At the HSE06 on r²SCAN geometries level, an O atom (bonded to 1 In and 2 Ga; 3.71 Å from the defect) at interstitial H (charge -1; as a hydroxyl; nearest metals Ga at 2.5 Å, Zn at 2.7 Å, In at 2.7 Å, Ga at 3.0 Å and In at 3.0 Å) in amorphous indium gallium zinc oxide with an atomic ratio of In:Ga:Zn = 1:4:1 (remark: such values missed their lab check; a learned potential made the glass; it may ionize in a larger cell; metals trap two of the electrons, and in HSE06 such forms are almost never as stable as charge +1; includes a lasting rearrangement of the glass) shows a C_Q(¹⁷O) of 5.50 MHz.

At the r²SCAN on HSE06 geometries level, the vacancy–Si complex (Va_As–Si_As) in ZB GaAs (-1 charge state, S = 1/2, symmetry close to C1) (remark: this charge is never the stable one) shows a total arsenic spin population of 0.35 electrons, a total gallium spin population of 0.65 electrons and a total silicon spin population of 0.00 electrons.